formula  system  theory  result
aqueous-phase [Hf(C5H7O2)2(H2O)4]2+  square antiprismatic, singlet, ligand bound by 4 carbonyl O; ligand, in any protonation state: acetylacetonate  ωB97M-V/SMD//B3LYP-D4 with no outer waters  intrinsic atomic orbital charge on Hf 1.76 e; mean intrinsic atomic orbital charge per acetylacetonate ligand -0.30 e; mean intrinsic atomic orbital charge per water ligand 0.21 e; intrinsic atomic orbital charge on the most positive H 0.444 e
aqueous-phase [Hf(H3SiO4)2(H2O)6]2+  dodecahedral, singlet, ligand bound by 2 O, protonated at O ×6; ligand, in any protonation state: silicate  ωB97M-V/SMD//B3LYP-D4 with no outer waters  intrinsic atomic orbital charge on Hf 1.75 e; mean intrinsic atomic orbital charge per H3SiO4 ligand -0.46 e; mean intrinsic atomic orbital charge per water ligand 0.19 e; intrinsic atomic orbital charge on the most positive H 0.444 e